Computed values

* substrate-free 1L 2H-MoTe2 with one C adatom: r2SCAN+rVV10 (remark: the same atoms are lower as another defect; not checked against measurements) binding energy of the free neutral atom to the sheet (positive if bound) 2.98 eV